Simulation summary

Calculations on Ca1 Pb3 Se4 (Pm-3m) with r²SCAN+rVV10 yield a net magnetic moment μ of 0.00 Bohr magnetons per atom.
Calculations on Cl6 Cs2 Rb1 Sc1 (P21/c) with r²SCAN+rVV10 yield an average volume per atom of 33.3 A^3/atom.
Calculations on Ag2 Cl4 Mg1 (Cmmm) with r2SCAN meta-GGA yield a mass per unit volume of 3.85 g/cm^3, a decomposition energy (negative if stable) of 10 meV atom⁻¹ and a cohesive energy Ec of 3.09 eV per atom.
Calculations on Ni1 Pd1 S2 (P42/m) with DFT (PBE) yield an average volume per atom of 16.2 A^3/atom.
With r2SCAN meta-GGA, we obtain for Hf1 Nb1 Si4 (P6222) an E_f of -0.51 eV per atom.
With HSE06 hybrid DFT, we obtain for Mg1 O4 Tl2 (Fd-3m) a theoretical bandgap of 1.76 eV.
Calculations on Al4 Co1 Fe4 W1 (P4/m) with r2SCAN meta-GGA yield an E_f of -0.20 eV per atom.
With r²SCAN+rVV10, we obtain for Ca2 Mn3 O8 (R-3m) an E_f of -2.54 eV per atom.
Calculations on F6 K2 Na1 Ni1 (I4/mmm) with r²SCAN+U (remark: the magnetic order is undecided) yield a maximum local magnetic moment of 0.90 μ_B, a saturation magnetization of 0.09 T and an energy change from FM to the most stable non-FM ordering of 0.0 meV per magnetic atom.
With HSE06 hybrid DFT, we obtain for NaTbHf2O6 (Imm2) (remark: 4f levels left out) a theoretical bandgap of 5.94 eV.
Calculations on Gd1 Ge4 Ru4 Sb2 (I-42m) with r2SCAN meta-GGA yield a mass per unit volume of 8.89 g/cm^3, a decomposition energy (negative if stable) of 61 meV atom⁻¹, a cohesive energy Ec of 4.95 eV per atom and an electronic DOS g(EF) of 0.42 per eV per atom.
Calculations on iron monoboride (FeB) (I41/amd) with r2SCAN meta-GGA yield a net magnetic moment μ of 1.06 Bohr magnetons per atom. In experiments on FeB (Pnma), the saturation moment per atom is 0.56 μB (extrapolated to 0 K).
Calculations on I6 In1 Li1 Rb2 (Fm-3m) with r²SCAN+rVV10 yield an average volume per atom of 39.8 A^3/atom.
With r2SCAN meta-GGA, we obtain for B1 Cr1 Re1 (Ima2) an average volume per atom of 10.5 A^3/atom.
Calculations on Fe3 H3 O9 Si2 (P31m) with r2SCAN meta-GGA (remark: the magnetic order is undecided) yield a maximum local magnetic moment of 3.56 μ_B, a saturation magnetization of 0.85 T, a Fermi-level spin polarization magnitude of 100 % and an energy change from FM to the most stable non-FM ordering of 0.0 meV per magnetic atom.
Calculations on Ba2NiNbO6 (R-3m) with r²SCAN+U yield a mass per unit volume of 6.23 g/cm^3 and a decomposition energy (negative if stable) of 27 meV atom⁻¹.